Zn3CoSe4 (space group I-42m)
functional: r2SCAN
volume per atom: 22.5 Å³ per atom

rhombohedral Bi<sub>3</sub>Sb<sub>2</sub>S<sub>2</sub> (space group R-3m)
functional: r²SCAN+rVV10
volume per atom: 29.2 Å³ per atom